Computed values

compound; case; method; remark; quadrupole coupling C_Q of ¹⁷O [MHz]; field-gradient asymmetry η
am-InGaZnO4; "O atom (bonded to 2 Ga and 1 Zn; 2.78 Å from the defect) at an O vacancy holding two H (charge +2; as one H on metal and a hydroxyl; the missing O was bonded to 2 Ga and 1 Zn; nearest metals Ga at 1.8 Å, Ga at 1.9 Å, Zn at 2.5 Å, Zn at 3.9 Å and Ga at 3.9 Å)"; r2SCAN; "such values missed their lab check; a learned potential made the glass"; 4.71; 0.67